DFT results

With r2SCAN+rVV10, we obtain for rock-salt MgTe (remark: another defect is cheaper) an E_form of the lowest-energy stoichiometric antisite pair of 7.44 eV.